Calculated properties

* Nb$_{2}$Mo$_{3}$ (R-3m): GGA-PBEsol volume 16.1 Å³/atom
* InB4N5 (Imm2), at 1.5 GPa: r²SCAN volume 7.3 Å³/atom
* SrCAs$_{2}$ (R-3m): r²SCAN volume 34.1 Å³/atom
* TaCr (Pm-3m): vdW-DF3-opt2 volume 14.5 Å³/atom
* Ti$_{2}$CGe MAX phase, (10-10) in-plane biaxial strain of +1%: r²SCAN volume 13.5 Å³/atom
* RbHgF (P4/nmm): PBEsol+D3 (remark: doubtful: it relaxed to a cell whose proportions differ from the given one's by over 8%) volume 22.6 Å³/atom
* TiIrGa$_{5}$ (P4/mmm): r2SCAN+SOC volume 16.1 Å³/atom
* Al$_{3}$Ga$_{2}$PAs$_{4}$ (Imm2), under 2 GPa pressure: HSE12 volume 21.8 Å³/atom
* V$_{4}$Se$_{5}$S$_{3}$ (Cm): rVV10 volume 20.0 Å³/atom
* Pb5SSe3Te (I4mm): SOGGA volume 28.5 Å³/atom
* Co$_{2}$NiAl (P4/mmm), uniaxial strain ε = -1% along [110]: HSE volume 11.6 Å³/atom
* Nb3WO8 (Pm-3m), +2.4% uniaxial strain along [111]: r2SCAN+SOC volume 10.2 Å³/atom
* Sc$_{2}$BiS$_{4}$ (C2/m): vdW-DF2 volume 26.2 Å³/atom
* LaTiSi (P4/nmm): PET-OMAD-S (machine-learned potential) volume 22.1 Å³/atom
* K$_{2}$BaTa$_{2}$O$_{7}$ (I4/mmm): r²SCAN volume 14.7 Å³/atom
* Ag7Sn (Fm-3m), +0.5% biaxial strain in the (111) plane: LDA volume 16.8 Å³/atom
* ScPdSi (P-6m2): vdW-DF volume 17.5 Å³/atom
* Mo$_{2}$Ir (P-6m2): r²SCAN volume 15.1 Å³/atom
* Y$_{2}$CoPtB (P4/mmm): MACE-MPA-0 (machine-learned potential) volume 18.6 Å³/atom
* Cd2La2Sb2N (I4/mmm): GGA-PBEsol volume 24.9 Å³/atom
* ScPd2 (Fddd): PET-OMat-S (machine-learned potential) volume 16.9 Å³/atom
* Au$_{2}$HgSiS$_{2}$Se$_{2}$ (C2): PET-OMAD-S+D3(BJ) (machine-learned potential) volume 21.2 Å³/atom
* SrPdH$_{6}$ (R-3m): rSCAN (remark: doubtful: the cell isn't fully relaxed) volume 10.3 Å³/atom
* Rb$_{2}$GeClBr$_{3}$ (Immm): r²SCAN volume 35.1 Å³/atom